crystal; space group; system; functional; result
BaScCuS₃; Cmcm, no. 63; -; DFT-PBEsol; volume 20.5 Å³/atom
Mg₂Hg₂TeSe₃; Fmm2, no. 42; -; PET-MAD-S 1.6 (machine-learned potential); "shear modulus (Hill average) 13.95 GPa; Young's modulus (Hill average) 37.86 GPa; highest zone-centre vibration of the computed cell 275.4 cm⁻¹; energy of mixing from MgHgTe2 and MgHgSe2 in the P-4m2 structure 8.554 meV/atom; Poisson's ratio (Hill average) 0.356; longitudinal speed of sound in a polycrystal 3.308 km/s"
BeZn4S5; R3m; -; DFT-PBEsol; bulk modulus 82 GPa
YPO2S; P3m1; -; r²SCAN+rVV10; mean electron mass 0.84 m_e
VRh₃Ga₂; P4/mmm, no. 123; -; DFT (r2SCAN); "lattice constant a 2.855 Å; lattice constant c 9.931 Å; density 10.24 g/cm³; mean distance to the nearest neighbour 2.597 Å"
Mg7Sb; P-6m2; -; OFR2; energy of formation -0.06 eV/atom
InAl4N5; Imm2; -; DFT (r2SCAN); "lowest optical phonon at the zone centre (negative if imaginary) 127.9 cm⁻¹; mean lattice thermal conductivity at 300 K 83.53 W/(m K); mean lattice thermal conductivity at 300 K with a single isotope of each element 83.83 W/(m K)"
Zr₃S₄Te₂; P3m1, no. 156; -3% (0001) biaxial strain, out-of-plane dimension fixed; rVV10; lowest optical phonon at the zone centre (negative if imaginary) 23.76 cm⁻¹